Simulation summary

Crystal & Case & Method & Remark & Result \\
\hline
β-Si$_{3}$N$_{4}$(0001) passivated by 6.0 NH$_{2}$ and 6.0 NH per nm² & etch step (*N)2SiF2 + HF(g) + H2O(g) → (*N)SiF3 + *NH + H2O(g) (HF breaking the Si-N back bond, with H2O as the proton's relay; once the site has reacted with 1 HF; the site also has a dative bond to *NH2), surface area of 1.50 nm² per cell & HSE06-D3(BJ)//r²SCAN+rVV10 & not checked against measurements; a proton is already shared or passed in the adsorbed state & coadsorption energy of the two molecules before reaction (negative = bound) -1.26 eV \\
SiO$_{2}$(101) (α-cristobalite, 4.9 single silanols/nm²) & reaction O-Zr(NEtMe)3* + H2O + H2O → O-Zr(NEtMe)2(OH)* + HNEtMe + H2O (co-reactant's ligand exchange; following O-H* + Zr(NEtMe)4 → O-Zr(NEtMe)3* + HNEtMe; the grafted Zr is bonded to one O and one OH of the surface), in-plane supercell area of 1.63 nm² & rev-vdW-DF2//r²SCAN+rVV10 & not checked against measurements & coadsorption energy of the two molecules before reaction (negative when bound) -1.29 eV; ΔE from infinitely separated reactants to infinitely separated products for the best of the sites tested -0.59 eV \\